Compound & Symmetry & Case & Method & Remark & Result \\
\hline
GaBNP & P3m1 & -3.6% biaxial strain in the (0001) plane, other dimensions held & optB88-vdW & - & hole effective mass mh* harmonically averaged over directions 0.408 m0 \\
Hg2CdMg3Se6 & C2/m & - & PBEsol & doubtful & hole effective mass mh* harmonically averaged over directions 0.776 m0 \\
Mg2CdHgZn2Te6 & P2 & - & PBEsol & - & hole effective mass mh* harmonically averaged over directions 0.334 m0; highest Γ-point phonon frequency of the simulation cell 265.4 cm-1; alloy formation enthalpy from the P2 parent compounds MgCdZnTe3 and MgHgZnTe3 0.021 meV per atom \\
PtRb2F4Cl2 & I4/mmm & - & r2SCAN & doubtful & hole effective mass mh* harmonically averaged over directions 2.273 m0 \\